According to r2SCAN ΔSCF on r2SCAN+rVV10 geometries, a surface Ru atom (bonded to O and 9 Ru, and to O of the adsorbate; 1.1 Å below the adsorbate-free surface's top heavy atom; one of 4 alike) beside reacted O2 (split into 2 × O (on Ru)) on (2×2)-O_hcp/Ru(0001) at θ_O = 0.25 (coverage = 0.99/nm2) (remark: other products may be lower) has a Ru 3d5/2 core-electron binding energy (CEBE) from E_F on a scale anchored to one measured line of 280.34 eV, a Ru 3d5/2 core-level shift with respect to the substrate line of 0.35 eV, a ΔBE_initial(Ru 3d5/2) vs. substrate peak of 0.43 eV and a ΔBE_final(Ru 3d5/2) vs. substrate peak of -0.08 eV.